DFT results

- orthorhombic BrIIn2O6Sn2 [Fmmm]: PBEsol enthalpy of formation -1.0 eV atom⁻¹
- LiAlO2 [P41212]: PBEsol+D3(BJ) (remark: doubtful: it includes the strain energy of another functional's geometry) enthalpy of formation -2.7 eV atom⁻¹ [expt.: formation enthalpy = -1188.7 kJ/mol (γ, 298.15 K, solution calorimetry)]
- TlGa3Ge4Te4 [Cm], sheet, 1 layer: revPBE+D3(BJ) (remark: doubtful: it includes the strain energy of another functional's geometry) enthalpy of formation 0.0 eV atom⁻¹
- monoclinic La3O12Sc4Y [Pm]: PBEsol enthalpy of formation -3.6 eV atom⁻¹